r2SCAN meta-GGA run on 4H-SiC (space group P63mc), Cl on C's site next to Ga on Si's site, 4H polytype, charge -2, on the C site with 4 Si at 1.88 to 1.90 Å and the Si site with 4 C at 1.88 to 1.89 Å (remark: such values missed their lab check) finished: initial-state chemical shift of the C 1s binding energy with respect to the defect-free host, averaged over 3 atoms located 2.4 Å from the center of the defect = -0.75 eV, initial-state C 1s core-level binding energy shift relative to the pristine crystal for an atom 3.3 Å from the defect center = -0.23 eV, initial-state C 1s BE shift vs. pristine bulk (one atom at 3.8 Å from the defect center, lower-valued of 2 distinct environments there) = -0.69 eV, initial-state C 1s core-level binding energy shift relative to the pristine crystal for an atom 3.8 Å from the defect center (higher value of 2 inequivalent site types at that distance) = -0.63 eV, initial-state C 1s BE shift vs. pristine bulk (one atom at 4.0 Å from the defect center, lower-valued of 2 distinct environments there) = -0.61 eV, initial-state C 1s core-level binding energy shift relative to the pristine crystal for an atom 4.0 Å from the defect center (higher value of 2 inequivalent site types at that distance) = -0.25 eV